Calculations on V3Mo2 [R-3m] (-2.25% uniaxial strain along [0001]) with hybrid DFT (HSE06) yield a lowest optical phonon at the zone centre (negative if imaginary) of 210.7 cm⁻¹.

With DFT-PBEsol, we obtain for tetragonal Ag$_3$BiSe$_4$ [#121] a lowest optical phonon at the zone centre (negative if imaginary) of 32.04 cm⁻¹.

With DFT (r2SCAN), we obtain for orthorhombic ordered Zn$_{0.4}$Cd$_{0.6}$S$_{0.2}$Se$_{0.8}$ [#44] (ε$_{biax}$ = +0.75% in the (001) plane) a lowest optical phonon at the zone centre (negative if imaginary) of 38.60 cm⁻¹.

With HSE03, we obtain for orthorhombic TiMo$_5$ [#65] a lowest optical phonon at the zone centre (negative if imaginary) of 197.4 cm⁻¹.

Calculations on rhombohedral Sc$_2$AsPO$_6$ [#160] with r2SCAN+D3(BJ) yield a lowest optical phonon at the zone centre (negative if imaginary) of 99.46 cm⁻¹, a mean electronic relative permittivity of 3.663, a long-wavelength refractive index (mean over directions) of 1.914 and a birefringence (extraordinary less ordinary index) of -0.127.

With DFT (r2SCAN), we obtain for cubic VNi$_2$Ga [#225] a lowest optical phonon at the zone centre (negative if imaginary) of 139.3 cm⁻¹.

With DFT-PBEsol, we obtain for WNb2CN2 [Amm2] a lowest optical phonon at the zone centre (negative if imaginary) of 158.2 cm⁻¹.

With DFT-PBEsol, we obtain for hexagonal Ti$_4$GaC$_2$S [#187] a lowest optical phonon at the zone centre (negative if imaginary) of 106.6 cm⁻¹, a resistivity from phonons at 300 K (in the basal plane) of 15.59 μΩ cm, a resistivity from phonons at 300 K (along c) of 32.62 μΩ cm, an electron-phonon coupling constant λ of 0.174 and an electrons' mean free path at 300 K of 12.09 nm.

With DFT (r2SCAN), we obtain for orthorhombic CN [#58] (ε$_{biax}$ = -3% in the (010) plane) a lowest optical phonon at the zone centre (negative if imaginary) of 351.7 cm⁻¹.

Calculations on tetragonal Ag$_4$SnSb [#123] with PET-OMat-S (machine-learned potential) yield a lowest optical phonon at the zone centre (negative if imaginary) of 44.51 cm⁻¹.

With DFT-PBEsol, we obtain for tetragonal V$_2$Sn [#139] (at 3 GPa) a lowest optical phonon at the zone centre (negative if imaginary) of 186.9 cm⁻¹.

With PET-OMat-S (machine-learned potential), we obtain for MgHg2Se2Te [Imm2] a lowest optical phonon at the zone centre (negative if imaginary) of 21.85 cm⁻¹.

With r2SCAN+D3(BJ), we obtain for trigonal lithium phosphate (Li$_3$PO$_4$) [#164] a lowest optical phonon at the zone centre (negative if imaginary) of 133.7 cm⁻¹.

Calculations on tetragonal VMo$_5$Al$_2$ [#115] with DFT-PBEsol yield a lowest optical phonon at the zone centre (negative if imaginary) of 161.0 cm⁻¹, a resistivity from phonons at 300 K (in the basal plane) of 26.13 μΩ cm, a resistivity from phonons at 300 K (along c) of 27.07 μΩ cm, an electron-phonon coupling constant λ of 0.258 and an electrons' mean free path at 300 K of 8.707 nm.

With hybrid DFT (HSE06), we obtain for tetragonal CuCd$_2$GaTe$_4$ [#121] a lowest optical phonon at the zone centre (negative if imaginary) of 45.91 cm⁻¹.

With DFT (r2SCAN), we obtain for BaSrSe2O6 [R-3] (+1.5% uniaxial strain along [1-100]) a lowest optical phonon at the zone centre (negative if imaginary) of 73.94 cm⁻¹, a mean electronic relative permittivity of 3.022 and a long-wavelength refractive index (mean over directions) of 1.738.

With PET-OMat-S (machine-learned potential), we obtain for rhombohedral La$_2$CoGa [#160] a lowest optical phonon at the zone centre (negative if imaginary) of 80.49 cm⁻¹.

Calculations on KTaF6 [Fm-3m] with PET-MAD-S 1.6 (machine-learned potential) yield a lowest optical phonon at the zone centre (negative if imaginary) of 21.21 cm⁻¹.

With SevenNet-l3i5 (machine-learned potential), we obtain for HfZr2C3 [P3m1] (+0.8% biaxial strain in the (0001) plane) a lowest optical phonon at the zone centre (negative if imaginary) of 77.18 cm⁻¹.

Calculations on WMnSr2O6 [I4/m] with PET-OMat-S (machine-learned potential) (remark: not the ground state) yield a lowest optical phonon at the zone centre (negative if imaginary) of -56.34 cm⁻¹.

Calculations on monoclinic YBiO$_4$ [#13] with DFT-PBEsol yield a lowest optical phonon at the zone centre (negative if imaginary) of 75.76 cm⁻¹.

Calculations on tetragonal ZrAgSn [#107] with DFT-PBEsol yield a lowest optical phonon at the zone centre (negative if imaginary) of 88.10 cm⁻¹.

With DFT-PBEsol, we obtain for orthorhombic BaVN$_3$ [#63] (at 16 GPa) a lowest optical phonon at the zone centre (negative if imaginary) of -400.5 cm⁻¹.

Calculations on tetragonal Hf$_2$ZrNi [#123] with DFT-PBEsol yield a lowest optical phonon at the zone centre (negative if imaginary) of 82.11 cm⁻¹, a resistivity from phonons at 300 K (in the basal plane) of 34.57 μΩ cm, a resistivity from phonons at 300 K (along c) of 34.58 μΩ cm and an electrons' mean free path at 300 K of 3.770 nm.